We ran DFT-r2SCAN on Mg2HfZrRh2Ga2 (P-4m2) and found that its D$_{calc}$ is 8.192 g cm⁻³, its average distance from each atom to its closest neighbor is 2.782 Å, its mean interatomic distance between hafnium and its 8 nearest neighbouring atoms is 2.774 Å and its mean interatomic distance between zirconium and its 8 nearest neighbouring atoms is 2.817 Å.

When HfZr$_7$V$_6$Fe$_6$W$_4$ (R3m) is calculated with DFT-r2SCAN, the D$_{calc}$ is 9.288 g cm⁻³, the average distance from each atom to its closest neighbor is 2.714 Å, the length of lattice vector a is 5.164 Å, the lattice parameter c is 50.93 Å, the mean interatomic distance between zirconium and its 16 nearest neighbouring atoms is 3.070 Å and the mean interatomic distance between hafnium and its 16 nearest neighbouring atoms is 3.055 Å.

We ran DFT-r2SCAN on Cu$_6$GaGe (Pmm2) and found that its D$_{calc}$ is 8.854 g cm⁻³, its average distance from each atom to its closest neighbor is 2.565 Å, its mean interatomic distance between germanium and its 12 nearest neighbouring atoms is 2.591 Å and its mean interatomic distance between gallium and its 12 nearest neighbouring atoms is 2.590 Å.

When RuSn3Pb5 (Amm2) is calculated with DFT-r2SCAN, the D$_{calc}$ is 9.994 g cm⁻³, the average distance from each atom to its closest neighbor is 2.931 Å, the length of lattice vector a is 4.304 Å, the unit-cell parameter b is 13.82 Å, the lattice parameter c is 8.345 Å and the average distance from Sn to the nearest atom is 2.979 Å.